Q: What does r²SCAN give for B2Co2Sc (I4/mmm)?
A: The magnetic moment is 0.0 μB/atom.

Task: estimate the r²SCAN result for HfRh2Sn2 (Pmmn).
Answer: magnetic moment 0.0 μB/atom